First-principles data

| Compound | Symmetry | System | Functional | Remark | Result |
|---|---|---|---|---|---|
| Pd$_{2}$CuSn$_{4}$ | #12 | - | r²SCAN | - | density of states within about 0.4 eV of the Fermi level 0.354 states/eV per atom |
| (100) Au$_{2}$Cu$_{2}$Sn surface | #127 | 6.9 Å thick | HSE06 | doubtful | work function 4.22 eV |
| (10$\bar{1}$0) LiGaPb$_{2}$O$_{6}$ surface | #162 | 18.7 Å thick | r²SCAN | - | electron affinity 6.24 eV |
| Cd2AlBiO6 | R3 | - | evGW0@r2SCAN | doubtful | calculated widest gap near the Fermi level 1.933 eV |
| CoIn$_{5}$ | #140 | - | GGA-PBEsol | - | calculated band gap 0.00 eV |
| TiVAl$_{2}$ | #139 | - | GGA-PBEsol | - | elastic constant C13 106.5 GPa; elastic constant C33 190.9 GPa; elastic constant C44 129.3 GPa; Poisson's ratio (Hill average) 0.294 |
| (110) MoNi$_{2}$Zn surface | #123 | 9.3 Å thick | GGA-PBEsol | - | surface energy 2.51 J/m² |
| Pb3Sn2SeTe4 | I4/mmm | (110) surface, 9.5 Å film | r2SCAN+rVV10 | - | electron affinity 3.76 eV |